According to HSE06, MoGaO3 (R-3) has a magnetic moment of 0.00 μ_B/atom. At the PBE level, Tm3Co4Ni3B2 (R3m) (remark: 4f moments left out) shows a magnetic moment of 0.07 μ_B/atom. According to r2SCAN, L12 AuCu3 has a magnetic moment of 0.00 μ_B/atom. At the r2SCAN level, AlMoTi (P6_3/mmc) shows a magnetic moment of 0.00 μ_B/atom. At the r2SCAN level, ThAlNaO4 (I4mm) shows a magnetic moment of 0.00 μ_B/atom. At the r²SCAN+rVV10 level, CsFeBr4 (I41/a) shows a magnetic moment of 0.00 μ_B/atom. At the r2SCAN level, SrCdSbAs (Pnma) shows a magnetic moment of 0.00 μ_B/atom. At the r2SCAN level, PdSb (P2_13) shows a magnetic moment of 0.00 μ_B/atom. At the r2SCAN level, FeB-type PtY shows a magnetic moment of 0.00 μ_B/atom. According to r2SCAN, OsRbO3 (Pn-3) has a magnetic moment of 0.00 μ_B/atom. At the r²SCAN+rVV10 level, AlLiCs2Sb2 (Ibam) shows a magnetic moment of 0.00 μ_B/atom. According to r2SCAN, Ra2CeO4 (I4/mmm) has a magnetic moment of 0.00 μ_B/atom.